[r2SCAN meta-GGA] WGdO4Cl (C2/m, no. 12): abs(m_spin) on Gd (SOC) = 6.85 μ_B
[r2SCAN meta-GGA] PtFeV2 (P4/mmm, no. 123): abs(m_spin) on Fe (SOC) = 1.62 μ_B
[r2SCAN meta-GGA] Cm2ReO5 (I4/m, no. 87): Cm spin moment magnitude (with SOC) = 6.22 μ_B
[r2SCAN+U+rVV10] AcMnCsBr6 (P-31c, no. 163): abs(m_spin) on Mn (SOC) = 4.58 μ_B, total spin moment (SOC included) = 5.00 μB per formula unit
[r2SCAN meta-GGA] NpBa2F8 (C2/m, no. 12): abs(m_spin) on Np (SOC) = 2.46 μ_B, total spin moment (SOC included) = 2.88 μB per formula unit
[r2SCAN+U] W2CoLa2Sr2O12 (R-3m, no. 166): abs(m_spin) on Co (SOC) = 2.58 μ_B, total spin moment (SOC included) = 3.00 μB per formula unit
[r2SCAN+U+rVV10] PbMnCl6 (C2/c): abs(m_spin) on Mn (SOC) = 3.14 μ_B, total spin moment (SOC included) = 3.00 μB per formula unit
[r2SCAN meta-GGA] Os2CeB2 (Fddd, no. 70): abs(m_spin) on Ce (SOC) = 0.42 μ_B, total spin moment (SOC included) = 0.38 μB per formula unit
[r2SCAN+rVV10] MnTi2Te6 (C2/m): abs(m_spin) on Mn (SOC) = 3.67 μ_B, abs(m_spin) on Ti (SOC) = 0.18 μ_B, total spin moment (SOC included) = 3.53 μB per formula unit
[r2SCAN meta-GGA] SnFe13La6 (I4/mcm, no. 140): abs(m_spin) on La (SOC) = 0.30 μ_B
[r2SCAN meta-GGA] Au3Pd3Fe2 (Pmmm, no. 47): abs(m_spin) on Fe (SOC) = 3.50 μ_B
[r2SCAN meta-GGA] Np2PON (P3m1): abs(m_spin) on Np (SOC) = 2.49 μ_B, abs(m_spin) on P (SOC) = 0.15 μ_B, abs(m_spin) on N (SOC) = 0.18 μ_B, total spin moment (SOC included) = 5.70 μB per formula unit